Calculated properties

At the HSE06 on r2SCAN+rVV10 geometries level, an unsupported (101) nanosheet comprising 8 cationic layers of orthorhombic Pca21-ZrO₂ (c as the polar axis, unpassivated) (remark: not checked against measurements; it may have no barrier to the lower form; only metastable) shows a vacuum level at the polarization's positive face minus that at its negative face of -1.83 eV.
According to r2SCAN+rVV10, a free-standing (011) film of 8 cation layers cut from polar orthorhombic (Pca21) HfO2 (polar axis c, with 4 H2O taken up on each face per 37 Å² cell) (remark: not checked against measurements; some molecules are loosely bound and turn easily; sensitive to the arrangement of H) has a vacuum level at the polarization's positive face minus that at its negative face of -1.32 eV.
At the r2SCAN+rVV10 level, a free-standing (011) film of 8 cation layers cut from polar orthorhombic (Pca21) Hf0.5Zr0.5O2 (polar axis c, Hf and Zr in alternate planes, with 3 HF taken up on each face per 37 Å² cell) (remark: not checked against measurements; sensitive to the arrangement of H) shows a vacuum level at the polarization's positive face minus that at its negative face of -1.58 eV.